Simulation summary

Calculations on ordered W0.5Mo0.5S1.75Se0.25 (space group Pm) (-1.6% biaxial strain in the (001) plane) with GFN1-xTB (tight binding) (remark: doubtful: it relaxed to a cell whose proportions differ from the given one's by over 8%) yield a volume per atom of 17.1 Å^3/atom.
With PBE, we obtain for ordered W0.5Mo0.5O3 (space group P4mm) (-1.5% biaxial strain in the (001) plane, other dimensions held) a wavenumber of the lowest-lying optical phonon at the Brillouin zone centre (negative if imaginary) of -305.1 cm⁻¹.